Simulation summary

formula & space group & system & theory & remark & result \\
\hline
4H-SiC(0001), with one OH on each top Si atom & - & surface O atom (bonded to H and Si, and to Mo of the adsorbate; donating an H bond to O; level with the adsorbate-free surface's top heavy atom; one of 2 alike) beside the adsorbed product of the step O-H* + MoO2Cl2 → O-MoO2Cl* + HCl, coverage 1.02 per nm² & r2SCAN on r2SCAN+rVV10 geometries & an idealized termination; the product may have lower forms & ground-state Bader charge of O -1.48 e; Bader charge of O with the core hole (hole charge included) -0.92 e; spread of the O 1s initial-state shifts across like atoms (highest minus lowest) 0.06 eV \\
α-cristobalite SiO$_2$ (101) with silanol number α$_{OH}$ = 4.9 nm⁻² (single silanols) & - & O atom (bonded to C and Ti; one of 4 alike) of intact adsorbed Ti(OEt)4, coverage = 0.61/nm2 & r2SCAN on r2SCAN+rVV10 geometries & - & ground-state Bader charge of O -1.14 e; Bader charge of O with the core hole (hole charge included) -0.68 e; screening electrons gained by the adsorbate with the core hole (Bader count, which overstates charge transfer) 0.06; spread of the O 1s initial-state shifts across like atoms (highest minus lowest) 0.22 eV \\
monoclinic ZrO2 & P21/c & Pd on Zr's site, charge -2, atom: O with 3 Zr at 2.04 to 2.17 Å, 3.1 Å from the defect & DFT-r2SCAN & - & ground-state Bader charge of O -1.30 e; defect-induced change in the Bader charge on oxygen 0.06 e \\
InGaZnO$_4$ (IGZO) & P2/m & H$_\text{i}$, net charge +1, row-wise ordering of Ga and Zn atoms & DFT-r2SCAN & - & O Bader charge (one atom, 1.0 Å from the defect center) -1.31 e; mean QTAIM charge q(O) of 2 atoms 2.1 Å from the centre of the defect -1.29 e; mean QTAIM charge q(Zn) of 2 atoms 2.2 Å from the centre of the defect 1.33 e; O Bader charge (one atom, 2.2 Å from the defect center) -1.30 e; Ga Bader charge (one atom, 2.3 Å from the defect center) 1.94 e; In Bader charge (one atom, 2.3 Å from the defect center) 1.91 e \\
bare Si(100), with buckled dimers (p(2×2)) & - & O atom (bonded to H and C) of intact adsorbed CF3COOH, coverage 0.85 per nm² & r2SCAN on r2SCAN+rVV10 geometries & at best metastable, as a reacted form is lower & ground-state Bader charge of O -1.20 e; Bader charge of O with the core hole (hole charge included) -0.72 e; screening electrons gained by the adsorbate with the core hole (Bader count, which overstates charge transfer) 0.26 \\
clean Co(0001) & - & O atom (bonded to H and C, and to Co of the surface) of intact adsorbed MeOH, coverage = 1.19/nm2 & r2SCAN on r2SCAN+rVV10 geometries & - & ground-state Bader charge of O -1.19 e; Bader charge of O with the core hole (hole charge included) -0.84 e; screening electrons gained by the adsorbate with the core hole (Bader count, which overstates charge transfer) 0.44 \\
β-silicon nitride & - & H$_\text{i}$-O$_\text{i}$ associate, charge +1, atom: O with 1 H at 0.98 Å and 1 N at 1.49 Å, part of the defect & DFT-r2SCAN & - & ground-state Bader charge of O -0.84 e \\
clean Cu(111) & - & O atom (in CO; bonded to C) of reacted tricarbonyl(1,3-cyclohexadiene)ruthenium (split into C8H8O2Ru (on Cu) and CO (on Cu)), coverage = 1.14/nm2 & r2SCAN on r2SCAN+rVV10 geometries & other products may be lower & ground-state Bader charge of O -1.10 e; Bader charge of O with the core hole (hole charge included) -0.74 e; screening electrons gained by the adsorbate with the core hole (Bader count, which overstates charge transfer) 1.02 \\
bare α-Al$_2$O$_3$ (0001) substrate & - & surface O atom (bonded to Al, and to Mo of the adsorbate; 0.9 Å above the adsorbate-free surface's top heavy atom) beside intact adsorbed MoOCl4, coverage = 0.73/nm2 & r2SCAN on r2SCAN+rVV10 geometries & partly dissociated, with a bond stretched by over 18%; a bond of the surface opens; less sure, as electrons probably drifted into a level that the hole pulls down & Bader charge of O with the core hole (hole charge included) -0.75 e \\
bare MgO(100) & - & O atom (bonded to C; O-C 1.15 Å) of intact adsorbed W(CO)6, coverage 0.71 per nm² & r2SCAN on r2SCAN+rVV10 geometries & - & ground-state Bader charge of O -1.15 e; Bader charge of O with the core hole (hole charge included) -0.69 e; screening electrons gained by the adsorbate with the core hole (Bader count, which overstates charge transfer) 0.16 \\
HfSiO4 & I41/amd & vacancy of Si next to interstitial H, charge -3 & DFT-r2SCAN & - & O Bader charge (one atom, 3.7 Å from the defect center) -1.49 e; Hf Bader charge (one atom, 3.8 Å from the defect center) 2.67 e \\
metal-insulator-metal stack (monoclinic HfO$_2$(001), Ti$_3$AlC(001) electrodes) & - & O atom (bonded to 2 Hf at 2.00 to 2.03 Å and 1 Ti at 2.15 Å; 2.9 Å from the defect's centre; 2.1 Å into the monoclinic HfO2(001) from the electrode's outer plane) at interstitial N (0.4 Å outside the electrode's outer plane) in a stack & DFT-r2SCAN & one small model of the interface; the stack's own moments are left out & ground-state Bader charge of O -1.35 e; number of screening electrons drawn onto the core-hole atom in states within roughly 1 eV of the Fermi energy -0.01 \\